DFT results

Task: estimate the DFT (PBEsol) result for AsPTe2S4 (P1) (1 + 1 superlattice) (remark: doubtful).
Answer: direction-averaged hole mass mh (harmonic mean) 0.707 m₀

Task: estimate the HSE06 hybrid DFT result for rhombohedral Hf4Ga2BC (R3m, no. 160) (1 + 1 superlattice).
Answer: DOS near EF (about ±0.4 eV) 0.382 states/eV per atom

Task: estimate the MS2 result for tetragonal Y3ZrIr2Rh2 (P4mm, no. 99) (2 + 2 superlattice) (remark: doubtful: it includes the strain energy of another functional's geometry).
Answer: enthalpy of formation -0.77 eV per atom

Q: What does MACE-MPA-0 (machine-learned potential) give for monoclinic CrIrNi (P21/m, no. 11)?
A: The atomic volume is 12.3 Å³/atom.

Task: estimate the DFT (PBEsol) result for tetragonal Cs2CaMgSb2 (P-4m2, no. 115).
Answer: direction-averaged hole mass mh (harmonic mean) 0.811 m₀, GH 10.71 GPa, Hill Young's modulus EH 27.13 GPa, elastic stiffness constant C11 40.60 GPa, elastic stiffness constant C12 9.32 GPa and elastic stiffness constant C13 12.12 GPa

Task: estimate the r2SCAN meta-GGA result for HfTiO (P2/m) (1 + 1 superlattice).
Answer: enthalpy of formation -1.94 eV per atom

Task: estimate the r2SCAN meta-GGA result for orthorhombic GdErB3C2 (Amm2, no. 38) (1 + 1 superlattice).
Answer: DOS near EF (about ±0.4 eV) 0.327 states/eV per atom, spin polarization near the Fermi level -16.98 % and largest single-site spin moment (m_max) 6.957 μ_B

Task: estimate the SCAN result for Mo2AsP (Pmm2) (1 + 1 superlattice).
Answer: atomic volume 15.1 Å³/atom

Task: estimate the DFT-LDA result for tetragonal Ti2Fe4AlGa (P4/mmm, no. 123) (1 + 1 superlattice).
Answer: magnetic moment per atom 0.15 μ_B/atom

Q: What does SevenNet-0 (machine-learned potential) give for A15 Mo3Ge?
A: The enthalpy of formation is -0.27 eV per atom.
As measured, Mo3Ge (Pm-3n) has a formation enthalpy of -21 kJ/mol, or -0.0544 eV/atom.

Task: estimate the HSE06 hybrid DFT result for monoclinic Ag4SiGeS2Te4 (Cm, no. 8) (1 + 1 superlattice).
Answer: calculated VBM–CBM gap 0.89 eV

Q: What does SOGGA give for orthorhombic Mg2La3Sn (Cmmm, no. 65)?
A: The calculated VBM–CBM gap is 0.00 eV.